In-Ga-O in the amorphous phase (In:Ga at. ratio 1:1), O atom (bonded to 4 In; 3.97 Å from the defect) at interstitial H (charge -1; as H on metal; nearest metals In at 1.8 Å, Ga at 2.9 Å, Ga at 3.0 Å, Ga at 3.2 Å and Ga at 3.3 Å) by r2SCAN (remark: not checked against measurements; a learned potential made the glass; usually not the lowest form at this charge; without the cell's charged background, about 0.2 eV higher per unit of positive charge; with the core hole its sign may differ) -> O 1s XPS binding energy shift (initial-state approximation) referenced to the mean of all O sites in the defect-free film 0.14 eV, initial-state O 1s core-level shift (CLS) from the same atom's binding energy in the pristine structure 0.01 eV
NiAl (space group Pm-3m), in shear on (110) along [1-10], other stresses relaxed by RPBE (remark: not checked against measurements; in r2SCAN an instability sets in before the peak) -> critical engineering shear strain at the stress peak 52.5 %
ZnGaInO<sub>4</sub> (space group P2/m), oxygen-oxygen pair (O<sub>i</sub>–O<sub>i</sub>), with its cations ordered, net spin 1 μB at charge +1 and 0 μB at charge 0 by r2SCAN (remark: one charge is never the lowest (negative U); the pair isn't bound at some charges; one vibration describes it poorly; one charge would lose its carrier to a band; from an extrapolated curve; such barriers missed their lab check, and real ones can be far lower) -> E<sub>b</sub> (Marcus), electron capture, q = +1 0.21 eV, classical h⁺ capture barrier (CCD curve crossing, q<sub>initial</sub> = 0) 0.25 eV, non-radiative hole-capture barrier by Marcus theory, starting from charge state 0 0.25 eV
gas-phase ion-pair formation e⁻ + SiF(NMe2)2 → Si(NMe2)2⁺ + F⁻ + e⁻ by CCSD(T)//ωB97X-D3(BJ) (remark: not checked against measurements) -> reaction threshold energy from thermochemistry at 0 K 8.82 eV
amorphous SiO<sub>2</sub> with one OH group per six Si atoms (Si<sub>36</sub>O<sub>75</sub>H<sub>6</sub> model), reaction Si-OH + H2S → Si-SH + H2O of one molecule with one Si-OH bond, at one 1.62 Å bond picked for a low product, with the attacked Si bonded to 4 O, and the leaving O to 1 H and 1 Si at an angle of 118° to the bond, at the transition state by r2SCAN+rVV10 (remark: the glass is a bond-switching model) -> imaginary wavenumber ν̃‡ with the spectator glass atoms fixed 424 cm^-1, internuclear distance r between the attacked silicon and the leaving oxygen 1.77 Å, separation between the Si under attack and the incoming molecule's S 2.58 Å, distance of the transferred hydrogen atom from the molecule's sulfur atom 1.77 Å, d(O_leaving–H_transferred) 1.10 Å
product complex for the gas-phase ligand-exchange reaction W(CH<sub>3</sub>)<sub>6</sub> + AlH<sub>3</sub> → WH(CH<sub>3</sub>)<sub>5</sub> + AlH<sub>2</sub>(CH<sub>3</sub>), singlet by ωB97X-D3(BJ) -> length of the W–C bond that is cleaved in the reaction 4.20 Å, bond order (Mayer) of the W–C bond broken on going from reactants to products 0.00, length of the Al–H bond that is cleaved in the reaction 1.72 Å, bond order (Mayer) of the Al–H bond broken on going from reactants to products 0.38, separation of the tungsten and hydrogen atoms between which the reaction forms a bond 1.83 Å, Mayer bond order of the new W–H bond made by the reaction 0.53
a free-standing (010) film of 6 cation layers cut from polar orthorhombic (Pca21) Hf0.5Zr0.5O2, polar axis c, Hf and Zr in alternate planes, 2×1 cell, bare, doped with 2 La for Hf and 1 O vacancy per 53 Å² cell, dopants in the outermost cation layer by r2SCAN+rVV10 (remark: this method missed its lab check; includes a lasting rearrangement of the host; the doped film is only metastable with the dopants in the middle) -> segregation energy relative to the film center (negative if favorable) -0.751 eV per La
zinc-blende ZnS, diffusion of interstitial helium, path: the lowest for long-range travel, charge 0 by HSE06 (remark: not checked against measurements) -> lowest eigenvalue of the saddle-point elastic dipole tensor relative to the orientation-averaged ground state (positive for lattice expansion) -2.0 eV, second-largest eigenvalue of the migration dipole tensor P<sub>sad</sub> − ⟨P<sub>gs</sub>⟩, ground state averaged over its orientations, positive sign for dilation 2.8 eV, largest eigenvalue of ΔP<sub>ij</sub> = P<sub>ij</sub>(saddle) − ⟨P<sub>ij</sub>(ground state)⟩ averaged over orientations (positive for lattice expansion) 2.8 eV
amorphous HfO<sub>2</sub> with 6.7 OH groups/nm², Hf atom (in C6H16HfN2; bonded to 2 N, and to 3 O of the surface) of the adsorbed product of the step O-H* + O-Hf(NEtMe)3* → (O)2Hf(NEtMe)2* + HNEtMe (earlier: Hf(NEtMe)4 binds at O-H and loses NEtMe as HNEtMe), coverage 0.84 per nm² by HSE06 ΔSCF on r2SCAN+rVV10 geometries (remark: its lab check passed, but had no case like this; one small patch, and a learned potential made the glass; its calibration, in a metal, may not carry over; the product may have lower forms; less sure for a transition metal in a compound) -> Hf 4f7/2 binding energy (referenced to the vacuum level of the adsorbate-free surface, calibrated to one measured line) 20.18 eV
Nb, migration of the In<sub>Nb</sub>–V<sub>Nb</sub> pair, path: the lowest for long-range travel by RPBE (remark: a rival form or path lies close; the same calculation in PBEsol missed its lab check) -> lowest eigenvalue of the saddle-point elastic dipole tensor relative to the orientation-averaged ground state (positive for lattice expansion) -3.9 eV, second-largest eigenvalue of the migration dipole tensor P<sub>sad</sub> − ⟨P<sub>gs</sub>⟩, ground state averaged over its orientations, positive sign for dilation 2.1 eV, largest eigenvalue of ΔP<sub>ij</sub> = P<sub>ij</sub>(saddle) − ⟨P<sub>ij</sub>(ground state)⟩ averaged over orientations (positive for lattice expansion) 2.2 eV
(-111)-oriented monoclinic ZrO<sub>2</sub> after surface hydroxylation (4.5 × 10¹⁴ OH/cm² in bridging sites), C atom (in C4H13HfN2O; bonded to 3 H and N; one of 4 alike) of the adsorbed product of the step O-Hf(NMe2)3* + H2O → O-Hf(NMe2)2(OH)* + HNMe2 (earlier: Hf(NMe2)4 binds at O-H and loses NMe2 as HNMe2), coverage 0.75 per nm² by r2SCAN ΔSCF on r2SCAN+rVV10 geometries (remark: not checked against measurements; the product may have lower forms) -> carbon 1s core-electron binding-energy shift relative to C bonded to 3 H and N in gaseous Hf(NMe2)4, averaged over 8 such atoms -0.85 eV, initial-state C 1s chemical shift relative to C bonded to 3 H and N in gaseous Hf(NMe2)4, averaged over 8 such sites 0.28 eV, relaxation part of the C 1s core-level binding-energy shift relative to C with 3 H and N neighbors in isolated gas-phase tetrakis(dimethylamino)hafnium, averaged over 8 such atoms -1.13 eV
perovskite BaTiO<sub>3</sub> with 1 Ti replaced by Nb and 1 O by N in a supercell of 8 formula units, lowest arrangement found, stress-free, space group Cm, pseudocubic axes a ≤ b ≤ c by PBEsol (remark: the same calculation in r2SCAN+rVV10 missed its lab check; the cell is polar, so this may be a frozen ferroelectric's response) -> a-axis soft-mode frequency 156 cm^-1, soft TO mode frequency for E ∥ b 156 cm^-1, frequency of the soft mode polarized along c 156 cm^-1, soft-mode fraction of the ionic dielectric tensor component ε<sub>ion</sub>,aa 0.21, proportion of the ionic dielectric response along b arising from the soft phonon 0.21, relative weight of the soft mode in the phonon part of the permittivity (E ∥ c) 0.21
Si, bismuth-zinc pair (Bi<sub>Si</sub>–Zn<sub>Si</sub>), in its lowest form at each charge by HSE06 -> relaxation volume ΔV<sub>rel</sub> of the 0 charge state 17.1 Å^3, min. slope of formation energy vs. (001) biaxial tensile strain across orientational variants of the defect, charge 0 -142 meV/%, (dE_f/dε_∥)_max over orientations, (001) biaxial strain, tension positive, q = 0 -126 meV/%, dE_f/dε for uniaxial stress ∥ [110] (ε > 0 in tension, q = 0, min. over orientations) -96 meV/%, strain derivative of the defect formation energy for uniaxial stress along [110] (tensile strain positive), charge state 0, maximum over defect orientations -38 meV/%
adlayer of MeCp on Si-terminated HfSi(210) (axes b < c < a), 2.14 nm² cell by RPBE//rev-vdW-DF2 (remark: not checked against measurements; a forced packing, past saturation) -> mean energy of formation per adsorbate from CH<sub>4</sub>(g) and H<sub>2</sub>(g) at 4.2 per nm² 7.99 eV
reaction IrCl(CO)3* → IrCl(CO)2* + CO* on Si-terminated IrSi(011) (axes b < a < c) precovered with 19.1 Ir per nm², 1.57 nm² cell by harmonic transition-state theory on RPBE//rev-vdW-DF2 (remark: an adsorbed state may be short-lived; it may split as it lands; may be too fast, as any rise to the separated fragments isn't counted) -> log10 k<sub>fwd</sub> (s⁻¹) at 200 °C 12.3, log10 k<sub>fwd</sub> (s⁻¹) at 300 °C 12.3, log10 k<sub>fwd</sub> (s⁻¹) at 400 °C 12.4
Si dangling-bond defect backed by Ge, O and Si, one each, near the interface of HfO<sub>2</sub>/SiO<sub>2</sub> on Si<sub>0.5</sub>Ge<sub>0.5</sub>(001) strained to Si, 0.4 Å into the Si0.5Ge0.5 from interface 4, the lower (001) face of Si0.5Ge0.5 against SiO2, total charge 0, reaction: Si• + H2O → Si-OH + H by r2SCAN+rVV10 (remark: one path at one site in one model; the released atom ends up bonded, not free; more than one step, with one saddle converged; not checked against measurements) -> ΔE<sub>TS</sub> vs. DB⁰ + H<sub>2</sub>O(g) -0.21 eV